Relaxed structures from a DFT study of these cases:
- Al on Si's site with added H near the interface of nitrided SiO2 on 4H-SiC(11-20)
- Al on Si's site near the interface of nitrided SiO2 on 4H-SiC(11-20)

They can include metastable forms and reference structures, such as a clean host or a free molecule. Learned potentials proposed many of the starting structures, and made any amorphous part.

A periodic cell (AlC68H4N12O60Si106, net moment 1 μB), relaxed in HSE06:
251
Lattice="10.6618 0 0 0 10.0772 0 0.2082 1.0451 27.3764" pbc="T T T"
Si 2.629 0.169 0.615
C 2.718 2.131 0.581
Si 8.009 0.405 0.741
Si 0.945 2.882 0.656
Si 9.948 5.388 0.695
Si 6.195 7.816 0.729
C 6.298 9.69 0.718
Si 6.258 2.853 0.803
Si 4.586 5.284 0.798
Si 0.935 7.843 0.787
N 7.842 2.152 0.931
N 0.87 4.643 0.87
N 6.206 4.603 0.918
N 4.626 7.034 0.926
N 10.011 7.135 0.919
N 1.002 9.604 0.87
C 0.034 2.128 2.146
C 8.93 4.668 2.135
C 3.615 9.658 2.14
Si 0.071 0.238 2.184
Si 5.371 0.263 2.213
Si 3.575 2.743 2.215
Si 8.905 2.777 2.19
C 3.576 4.641 2.234
Si 1.813 5.273 2.216
Si 7.16 5.284 2.212
C 1.874 7.153 2.232
C 7.204 7.171 2.166
Si 3.645 7.751 2.221
Si 8.979 7.798 2.194
C 8.959 9.701 2.167
C 5.339 2.145 2.261
Si 2.714 0.218 3.718
Si 8.065 0.249 3.742
C 2.686 2.117 3.736
Si 0.912 2.751 3.731
Si 9.817 5.283 3.733
Si 6.295 7.799 3.74
C 0.934 9.687 3.75
C 6.282 9.691 3.738
C 8.057 2.151 3.761
Si 6.266 2.767 3.773
C 0.929 4.644 3.757
C 6.28 4.661 3.769
Si 4.49 5.274 3.771
C 4.515 7.175 3.776
C 9.828 7.184 3.76
Si 0.954 7.794 3.762
Si 0.055 0.24 5.288
Si 5.389 0.24 5.277
C 0.043 2.133 5.281
C 5.375 2.135 5.294
Si 3.594 2.75 5.28
Si 8.934 2.762 5.296
C 3.599 4.641 5.295
C 8.934 4.652 5.279
Si 1.823 5.273 5.29
Si 7.161 5.283 5.296
C 1.838 7.17 5.292
C 7.173 7.177 5.282
Si 3.615 7.798 5.294
Si 8.945 7.801 5.291
C 3.61 9.686 5.269
C 8.941 9.69 5.283
C 2.71 2.133 6.821
C 8.042 2.138 6.832
Si 0.935 2.757 6.819
Si 6.265 2.761 6.825
C 0.937 4.646 6.824
C 6.27 4.651 6.828
Si 4.492 5.277 6.826
Si 9.827 5.28 6.818
C 4.499 7.173 6.828
C 9.832 7.175 6.824
Si 0.946 7.798 6.822
Si 6.271 7.803 6.81
C 0.943 9.686 6.829
C 6.273 9.689 6.814
Si 2.718 10.318 6.815
Si 8.05 10.321 6.821
C 1.835 7.172 8.35
C 7.169 7.175 8.34
Si 5.383 10.323 8.347
C 5.375 2.137 8.351
C 10.709 2.133 8.356
Si 3.6 2.759 8.362
Si 8.933 2.757 8.369
C 3.603 4.648 8.357
C 8.936 4.647 8.356
Si 1.827 5.277 8.356
Si 7.162 5.28 8.359
Si 3.61 7.8 8.361
Si 8.942 7.802 8.354
C 3.607 9.689 8.355
C 8.941 9.688 8.358
Si 10.718 10.318 8.37
C 2.709 2.134 9.904
C 8.041 2.136 9.909
Si 0.932 2.753 9.896
Si 6.262 2.761 9.884
C 0.936 4.643 9.888
C 6.27 4.648 9.886
Si 4.496 5.278 9.889
Si 9.822 5.272 9.894
C 4.505 7.177 9.894
C 9.837 7.17 9.878
Si 0.957 7.8 9.885
Si 6.267 7.816 9.871
C 0.947 9.686 9.916
C 6.277 9.695 9.876
Si 2.724 10.317 9.903
Si 8.056 10.32 9.898
C 7.25 7.129 11.304
C 10.709 2.128 11.43
C 5.377 2.165 11.408
Si 3.591 2.767 11.444
C 8.933 4.636 11.438
C 3.616 4.652 11.417
Si 1.835 5.269 11.415
Si 7.154 5.254 11.428
C 1.844 7.175 11.394
Si 3.625 7.798 11.441
Si 8.993 7.817 11.436
C 3.616 9.699 11.442
C 8.947 9.699 11.439
Si 5.402 10.344 11.412
Si 8.927 2.743 11.46
Si 10.725 10.312 11.472
Si 9.854 5.281 12.948
C 9.909 7.168 12.94
C 6.306 9.796 12.933
C 2.672 2.146 13.024
C 8.037 2.145 13.036
Si 0.898 2.72 12.995
Si 6.255 2.772 12.97
C 0.937 4.624 12.958
C 6.272 4.667 13.007
Si 4.472 5.289 12.977
C 4.473 7.14 12.98
Si 1.007 7.791 12.956
Si 2.714 10.34 12.988
Si 8.077 10.317 13.011
Al 6.287 7.844 13.078
C 0.961 9.678 13.066
N 1.999 7.109 14.233
N 10.59 2 14.305
N 5.222 2.167 14.25
N 3.49 4.624 14.291
N 7.412 7.096 14.312
N 9.028 9.576 14.336
Si 1.889 5.369 14.39
Si 8.98 7.808 14.44
Si 5.354 10.486 14.352
Si 9.017 2.769 14.526
Si 3.641 2.881 14.456
C 9.03 4.662 14.54
Si 7.278 5.368 14.463
Si 3.577 7.824 14.458
C 3.659 9.693 14.459
Si 10.611 10.331 14.555
H 3.149 10.046 15.365
O 6.337 10.126 15.575
O 0.947 5.132 15.714
O 9.739 7.119 15.729
H 8.44 2.269 15.792
O 6.476 4.907 15.791
Si 10.017 5.503 15.904
O 4.173 7.328 15.885
O 3.142 2.527 15.983
O 0.454 9.915 16.077
O 4.161 4.678 17.102
Si 5.742 5.044 17.203
Si 6.382 10.017 17.155
Si 3.337 3.324 17.398
O 9.564 5.075 17.396
Si 4.631 7.592 17.408
O 5.126 9.114 17.607
O 7.754 9.336 17.595
O 5.835 6.562 17.731
Si 0.537 9.977 17.71
O 6.402 1.411 17.768
O 0.419 1.445 18.13
O 1.911 3.58 18.081
O 6.404 4.002 18.237
O 1.946 9.416 18.272
O 3.426 7.328 18.448
O 4.221 2.509 18.492
O 10.067 9.168 18.553
Si 5.826 2.57 18.702
Si 0.951 2.671 19.013
Si 9.881 5.029 18.977
Si 8.519 9.293 19.007
O 0.445 6.034 19.325
Si 2.747 8.492 19.337
O 10.318 3.539 19.421
O 7.902 8.032 19.8
O 8.624 5.502 19.89
O 8.256 10.596 19.943
O 3.946 9.291 20.062
O 6.3 2.337 20.21
O 1.8 2.186 20.294
O 1.797 7.89 20.502
Si 0.666 6.776 20.748
Si 8.44 6.866 20.763
Si 7.198 1.217 20.956
O 9.907 7.393 21.232
O 6.136 10.163 21.45
Si 4.557 9.78 21.468
O 3.731 1.034 21.82
Si 2.347 1.841 21.757
O 1.034 5.706 21.91
O 7.47 6.624 22.023
O 8.043 1.979 22.111
O 1.176 0.982 22.485
O 4.311 8.599 22.542
O 2.669 3.16 22.642
O 9.677 4.121 22.663
O 7 4.23 22.945
Si 8.317 3.283 23.039
Si 0.181 5.155 23.175
Si 6.844 5.809 23.288
O 5.31 6.322 23.552
Si 4.938 7.895 23.846
O 10.19 6.365 23.995
O 6.39 8.538 24.077
Si 1.02 10.852 24.079
Si 2.324 3.392 24.204
O 1.208 4.538 24.246
O 1.896 9.593 24.54
O 10.134 10.736 24.451
O 8.566 2.783 24.565
O 7.697 5.995 24.662
O 1.654 2.062 24.827
O 7.56 10.521 25.031
O 3.599 3.75 25.11
Si 9.1 6.664 25.125
O 3.997 8.233 25.133
O 8.885 8.261 25.063
Si 8.887 1.34 25.202
Si 7.431 8.935 25.215
Si 2.842 9.178 25.779
Si 4.041 3.995 26.64
O 9.534 6.132 26.592
O 6.908 8.406 26.641
O 3.383 10.492 26.629
O 9.156 1.336 26.789
H 0.414 3.62 26.796
O 1.885 8.375 26.808
O 5.59 3.475 26.852
O 4.112 5.62 26.867
H 5.968 11.08 27.204

A periodic cell (AlC68H4N12O60Si106, charge -1), relaxed in HSE06:
251
Lattice="10.6618 0 0 0 10.0772 0 0.2082 1.0451 27.3764" pbc="T T T"
Si 2.633 0.169 0.619
C 2.722 2.131 0.581
Si 8.012 0.405 0.744
Si 0.949 2.882 0.659
Si 9.952 5.388 0.697
Si 6.199 7.816 0.73
C 6.302 9.69 0.717
Si 6.261 2.853 0.804
Si 4.59 5.283 0.801
Si 0.939 7.842 0.789
N 7.846 2.152 0.927
N 0.875 4.644 0.867
N 6.211 4.603 0.914
N 4.629 7.035 0.922
N 10.015 7.136 0.913
N 1.006 9.604 0.867
C 0.038 2.127 2.144
C 8.934 4.668 2.132
C 3.619 9.657 2.138
Si 0.076 0.238 2.187
Si 5.376 0.262 2.217
Si 3.58 2.743 2.219
Si 8.909 2.776 2.192
C 3.581 4.64 2.233
Si 1.817 5.272 2.219
Si 7.164 5.283 2.214
C 1.879 7.152 2.229
C 7.209 7.17 2.16
Si 3.65 7.75 2.224
Si 8.984 7.798 2.195
C 8.963 9.7 2.165
C 5.343 2.144 2.259
Si 2.719 0.217 3.723
Si 8.069 0.248 3.746
C 2.69 2.116 3.735
Si 0.916 2.751 3.735
Si 9.822 5.283 3.737
Si 6.301 7.798 3.742
C 0.939 9.686 3.748
C 6.287 9.69 3.736
C 8.062 2.151 3.759
Si 6.27 2.767 3.776
C 0.934 4.644 3.756
C 6.285 4.66 3.767
Si 4.495 5.274 3.775
C 4.521 7.174 3.773
C 9.834 7.184 3.755
Si 0.959 7.793 3.765
Si 0.06 0.239 5.294
Si 5.394 0.239 5.283
C 0.048 2.133 5.279
C 5.379 2.134 5.292
Si 3.598 2.75 5.285
Si 8.937 2.762 5.3
C 3.604 4.64 5.294
C 8.939 4.651 5.276
Si 1.828 5.273 5.295
Si 7.165 5.284 5.3
C 1.844 7.17 5.289
C 7.179 7.177 5.273
Si 3.622 7.796 5.301
Si 8.952 7.8 5.294
C 3.615 9.685 5.267
C 8.946 9.689 5.281
C 2.715 2.132 6.82
C 8.046 2.137 6.829
Si 0.939 2.757 6.824
Si 6.269 2.761 6.831
C 0.942 4.645 6.823
C 6.275 4.65 6.826
Si 4.499 5.277 6.833
Si 9.831 5.281 6.824
C 4.508 7.173 6.826
C 9.84 7.175 6.818
Si 0.954 7.796 6.827
Si 6.283 7.8 6.815
C 0.948 9.685 6.827
C 6.278 9.688 6.811
Si 2.723 10.316 6.822
Si 8.054 10.32 6.826
C 1.848 7.172 8.346
C 7.171 7.178 8.329
C 5.38 2.135 8.35
C 10.711 2.133 8.354
Si 3.606 2.758 8.368
Si 8.935 2.759 8.373
C 3.608 4.647 8.358
C 8.939 4.648 8.354
Si 1.834 5.278 8.362
Si 7.165 5.288 8.364
Si 3.623 7.797 8.371
Si 8.947 7.796 8.357
C 3.613 9.687 8.354
C 8.945 9.687 8.355
Si 5.391 10.318 8.357
Si 10.72 10.316 8.375
C 2.711 2.133 9.902
C 8.042 2.136 9.904
Si 0.934 2.753 9.899
Si 6.265 2.768 9.888
C 0.94 4.641 9.886
C 6.275 4.65 9.887
Si 4.504 5.283 9.897
Si 9.826 5.28 9.898
C 4.515 7.177 9.898
C 9.854 7.173 9.87
Si 0.958 7.794 9.883
Si 6.301 7.793 9.894
C 0.95 9.684 9.913
C 6.281 9.688 9.876
Si 2.727 10.314 9.908
Si 8.054 10.317 9.903
C 7.224 7.154 11.348
C 10.706 2.125 11.426
C 5.377 2.163 11.405
Si 3.595 2.769 11.445
C 8.93 4.635 11.433
C 3.617 4.653 11.419
Si 1.837 5.272 11.418
Si 7.16 5.301 11.427
C 1.844 7.175 11.394
Si 8.957 7.791 11.409
C 3.615 9.697 11.442
C 8.942 9.691 11.433
Si 5.407 10.336 11.418
Si 8.924 2.749 11.458
Si 3.63 7.79 11.455
Si 10.715 10.305 11.469
Si 9.845 5.285 12.943
C 9.89 7.168 12.933
C 6.295 9.79 12.941
C 2.666 2.145 13.019
C 8.033 2.143 13.03
Si 0.893 2.72 12.991
Si 6.252 2.783 12.968
C 0.931 4.624 12.956
C 6.271 4.674 13.008
Si 4.475 5.304 12.984
C 4.467 7.149 12.999
Si 0.988 7.783 12.955
Al 6.319 7.8 13.002
Si 2.709 10.336 12.985
Si 8.063 10.307 13.004
C 0.954 9.675 13.061
N 5.214 2.171 14.246
N 1.97 7.112 14.245
N 10.585 1.998 14.302
N 3.482 4.626 14.294
N 9.017 9.573 14.335
Si 5.346 10.483 14.341
Si 3.638 2.885 14.447
Si 1.88 5.374 14.387
N 7.385 7.1 14.364
Si 3.562 7.819 14.445
Si 8.951 7.795 14.435
Si 9.01 2.769 14.515
C 9.023 4.66 14.537
Si 7.267 5.384 14.466
C 3.649 9.693 14.461
Si 10.596 10.325 14.54
H 3.134 10.053 15.36
O 6.32 10.155 15.585
O 0.941 5.117 15.716
O 9.742 7.117 15.725
H 8.438 2.268 15.784
O 6.478 4.871 15.797
Si 10.013 5.503 15.888
O 4.134 7.328 15.894
O 3.137 2.526 15.98
O 0.441 9.92 16.075
O 4.155 4.676 17.111
Si 5.74 5.037 17.195
Si 6.371 10.015 17.153
Si 3.332 3.321 17.387
O 9.563 5.076 17.392
Si 4.624 7.585 17.398
O 5.124 9.106 17.615
O 7.747 9.335 17.594
O 5.83 6.556 17.723
Si 0.529 9.974 17.699
O 6.401 1.395 17.806
O 0.417 1.438 18.142
O 1.909 3.579 18.082
O 6.391 4.002 18.25
O 1.937 9.408 18.267
O 4.21 2.504 18.49
O 3.435 7.325 18.466
O 10.062 9.17 18.558
Si 5.813 2.57 18.706
Si 0.95 2.671 19.009
Si 9.882 5.03 18.964
Si 8.513 9.297 19
O 0.446 6.035 19.323
Si 2.744 8.493 19.33
O 10.32 3.543 19.425
O 7.9 8.038 19.806
O 8.629 5.504 19.888
O 8.249 10.598 19.944
O 3.929 9.311 20.063
O 6.284 2.345 20.223
O 1.799 2.19 20.297
O 1.797 7.893 20.505
Si 0.667 6.778 20.742
Si 8.443 6.868 20.757
Si 7.189 1.222 20.95
O 9.908 7.393 21.234
Si 4.551 9.785 21.466
O 6.13 10.166 21.451
O 3.728 1.037 21.838
Si 2.345 1.846 21.757
O 1.035 5.709 21.909
O 7.475 6.623 22.021
O 8.04 1.98 22.11
O 1.172 0.989 22.487
O 4.311 8.597 22.536
O 2.666 3.165 22.645
O 9.677 4.122 22.663
O 7.001 4.232 22.946
Si 8.317 3.283 23.036
Si 0.18 5.158 23.171
Si 6.847 5.811 23.285
O 5.313 6.325 23.549
Si 4.94 7.897 23.841
O 10.189 6.368 23.992
O 6.391 8.54 24.071
Si 1.021 10.856 24.08
Si 2.323 3.396 24.206
O 1.206 4.542 24.245
O 1.901 9.599 24.538
O 10.135 10.736 24.452
O 8.568 2.783 24.562
O 7.698 5.998 24.661
O 1.651 2.067 24.829
O 7.561 10.523 25.024
O 3.599 3.753 25.111
Si 9.102 6.666 25.126
O 3.999 8.237 25.127
O 8.884 8.263 25.059
Si 8.887 1.34 25.202
Si 7.43 8.937 25.212
Si 2.845 9.182 25.779
Si 4.043 3.996 26.643
O 9.539 6.134 26.59
O 6.905 8.409 26.635
O 3.387 10.495 26.626
O 9.155 1.335 26.786
O 5.593 3.477 26.849
H 0.421 3.621 26.795
O 1.887 8.377 26.804
O 4.116 5.621 26.866
H 5.971 11.081 27.204

A periodic cell (AlC68H4N12O60Si106, charge +1), relaxed in HSE06:
251
Lattice="10.6618 0 0 0 10.0772 0 0.2082 1.0451 27.3764" pbc="T T T"
Si 2.621 0.17 0.606
C 2.712 2.132 0.578
Si 0.939 2.884 0.648
Si 8.002 0.407 0.733
Si 9.94 5.389 0.688
Si 6.187 7.819 0.721
C 6.291 9.693 0.715
Si 6.252 2.856 0.797
Si 4.578 5.286 0.791
Si 0.927 7.845 0.782
N 7.834 2.153 0.932
N 0.861 4.644 0.87
N 6.198 4.605 0.917
N 4.619 7.036 0.928
N 10.004 7.136 0.921
N 0.995 9.605 0.87
C 0.027 2.13 2.144
C 8.922 4.67 2.134
C 3.607 9.66 2.138
Si 0.063 0.241 2.178
Si 5.363 0.266 2.206
Si 3.568 2.745 2.207
Si 8.898 2.779 2.184
C 3.568 4.642 2.232
Si 1.805 5.274 2.21
Si 7.152 5.286 2.206
C 1.865 7.155 2.233
C 7.195 7.173 2.166
Si 3.636 7.754 2.215
Si 8.969 7.802 2.188
C 8.951 9.703 2.166
C 5.332 2.147 2.259
Si 2.707 0.221 3.71
Si 8.057 0.251 3.734
C 2.679 2.119 3.735
Si 0.904 2.753 3.724
Si 9.809 5.284 3.726
Si 6.285 7.802 3.732
C 0.926 9.689 3.749
C 6.275 9.693 3.736
C 8.05 2.153 3.761
Si 6.258 2.769 3.766
C 0.921 4.646 3.756
C 6.272 4.662 3.767
Si 4.482 5.276 3.763
C 4.506 7.176 3.776
C 9.819 7.185 3.76
Si 0.944 7.797 3.757
Si 0.049 0.243 5.282
Si 5.382 0.244 5.269
C 5.368 2.137 5.293
C 10.699 2.135 5.282
Si 3.586 2.752 5.272
Si 8.926 2.763 5.29
C 3.591 4.642 5.293
C 8.927 4.653 5.278
Si 1.814 5.274 5.282
Si 7.152 5.284 5.288
C 1.829 7.171 5.293
C 7.164 7.177 5.28
Si 3.606 7.802 5.288
Si 8.935 7.806 5.286
C 3.602 9.688 5.268
C 8.933 9.692 5.282
C 2.705 2.135 6.822
C 8.036 2.14 6.834
Si 0.929 2.757 6.814
Si 6.258 2.762 6.819
C 0.931 4.647 6.824
C 6.263 4.652 6.827
Si 4.484 5.276 6.817
Si 9.819 5.279 6.812
C 4.489 7.173 6.827
C 9.826 7.175 6.822
Si 0.939 7.804 6.819
Si 6.261 7.809 6.804
C 0.938 9.689 6.829
C 6.266 9.691 6.812
Si 2.714 10.321 6.809
Si 8.045 10.324 6.814
Si 1.819 5.276 8.35
C 7.166 7.173 8.329
Si 5.382 10.325 8.343
C 5.371 2.138 8.353
C 10.705 2.136 8.359
Si 3.594 2.758 8.358
Si 8.927 2.757 8.366
C 3.598 4.649 8.356
C 8.931 4.648 8.357
Si 7.155 5.278 8.351
C 1.827 7.171 8.35
Si 3.609 7.806 8.36
Si 8.935 7.81 8.353
C 3.603 9.69 8.356
C 8.938 9.692 8.358
Si 10.716 10.322 8.367
C 2.708 2.135 9.907
C 8.04 2.14 9.913
Si 0.928 2.752 9.896
Si 6.257 2.762 9.884
C 0.936 4.644 9.889
C 6.269 4.649 9.885
Si 4.49 5.274 9.883
Si 9.815 5.269 9.891
C 4.506 7.173 9.891
C 9.832 7.167 9.875
Si 0.958 7.811 9.893
Si 6.277 7.817 9.881
C 0.946 9.689 9.92
C 6.278 9.696 9.875
Si 2.727 10.321 9.904
Si 8.057 10.325 9.899
C 7.244 7.133 11.312
C 10.711 2.133 11.435
C 5.38 2.167 11.412
Si 3.59 2.764 11.447
C 3.619 4.65 11.415
C 8.938 4.64 11.442
Si 1.833 5.264 11.416
Si 7.151 5.263 11.423
C 1.847 7.17 11.395
Si 3.638 7.807 11.448
C 3.619 9.7 11.445
C 8.951 9.702 11.439
Si 5.409 10.346 11.416
Si 8.925 2.742 11.465
Si 8.983 7.824 11.452
Si 10.731 10.317 11.478
C 9.917 7.167 12.937
C 6.313 9.794 12.932
C 2.678 2.147 13.028
C 8.043 2.149 13.042
Si 0.903 2.719 13.002
Si 6.259 2.772 12.975
C 0.946 4.625 12.961
C 6.283 4.671 13.007
Si 4.475 5.281 12.977
Si 9.858 5.277 12.955
C 4.475 7.134 12.982
Si 1.02 7.803 12.971
Si 2.724 10.344 12.997
Si 8.082 10.322 13.021
Al 6.316 7.841 13.068
C 0.968 9.682 13.071
N 2.029 7.108 14.222
N 10.597 2.002 14.311
N 5.231 2.165 14.253
N 3.501 4.621 14.289
N 7.429 7.099 14.319
N 9.042 9.577 14.335
Si 1.903 5.363 14.394
Si 5.369 10.485 14.364
Si 9.024 2.771 14.537
Si 3.65 2.877 14.468
C 9.043 4.665 14.545
Si 7.288 5.367 14.472
Si 3.6 7.833 14.482
Si 8.989 7.816 14.466
C 3.672 9.698 14.466
Si 10.625 10.337 14.572
H 3.17 10.05 15.377
O 6.359 10.114 15.573
O 0.962 5.141 15.714
O 9.767 7.123 15.731
H 8.444 2.269 15.799
O 6.479 4.91 15.79
Si 10.032 5.504 15.918
O 4.191 7.325 15.895
O 3.147 2.527 15.986
O 0.465 9.907 16.079
O 4.171 4.674 17.097
Si 5.751 5.039 17.212
Si 6.4 10.015 17.16
Si 3.345 3.322 17.409
O 9.572 5.074 17.399
Si 4.647 7.59 17.427
O 5.142 9.114 17.604
O 7.774 9.336 17.592
O 5.851 6.558 17.734
Si 0.55 9.973 17.723
O 6.412 1.415 17.753
O 0.433 1.445 18.118
O 1.917 3.58 18.081
O 6.417 3.994 18.233
O 1.96 9.408 18.267
O 4.233 2.504 18.492
O 3.438 7.325 18.454
O 10.078 9.164 18.557
Si 5.838 2.563 18.704
Si 0.958 2.667 19.015
Si 9.885 5.024 18.988
Si 8.53 9.288 19.015
O 0.449 6.029 19.328
Si 2.755 8.488 19.346
O 10.319 3.531 19.416
O 7.905 8.023 19.792
O 8.624 5.496 19.89
O 8.262 10.59 19.945
O 3.956 9.289 20.062
O 6.311 2.327 20.208
O 1.806 2.175 20.289
O 1.798 7.888 20.502
Si 0.668 6.774 20.753
Si 8.439 6.861 20.765
Si 7.205 1.209 20.964
O 9.907 7.391 21.23
Si 4.561 9.778 21.473
O 6.141 10.157 21.453
O 3.736 1.034 21.818
Si 2.35 1.835 21.757
O 1.035 5.704 21.914
O 7.466 6.622 22.021
O 8.049 1.974 22.115
O 1.178 0.975 22.482
O 4.306 8.597 22.544
O 2.663 3.159 22.638
O 9.676 4.121 22.663
O 6.998 4.227 22.941
Si 8.317 3.283 23.041
Si 0.179 5.153 23.177
Si 6.839 5.804 23.286
O 5.306 6.319 23.552
Si 4.935 7.89 23.846
O 10.19 6.365 23.996
O 6.385 8.537 24.077
Si 1.017 10.848 24.075
Si 2.319 3.388 24.199
O 1.204 4.534 24.25
O 10.13 10.734 24.449
O 1.889 9.587 24.541
O 8.564 2.784 24.568
O 7.693 5.993 24.66
O 1.653 2.056 24.825
O 7.557 10.521 25.038
O 3.596 3.746 25.106
Si 9.095 6.662 25.12
O 3.995 8.229 25.136
O 8.881 8.26 25.066
Si 8.885 1.339 25.198
Si 7.427 8.934 25.212
Si 2.838 9.173 25.774
Si 4.035 3.995 26.631
O 9.525 6.131 26.592
O 6.904 8.404 26.641
O 3.377 10.488 26.63
O 9.155 1.338 26.789
H 0.403 3.62 26.792
O 1.883 8.372 26.811
O 5.583 3.475 26.851
O 4.103 5.62 26.866
H 5.962 11.081 27.199
